Simulation summary

Calculations on Ru2Si (Pnma, No. 62) (0.2 at.% excess Si) with r2SCAN + dilute-defect thermodynamics (remark: this method missed its lab check on diffusion in compounds; a lower path may exist) yield an effective activation energy for diffusion along c via the Ru antisite-vacancy pair at 300 °C (formation + migration) of 8.70 eV, an effective activation energy for diffusion along c via the Si antisite-vacancy pair at 300 °C (formation + migration) of 2.32 eV, a Q_eff for c-axis diffusion via divacancies at 300 °C, E_f + Em of 5.96 eV and an apparent activation energy for diffusion parallel to c by the Si interstitial mechanism at 300 °C, formation and migration energies combined of 3.19 eV.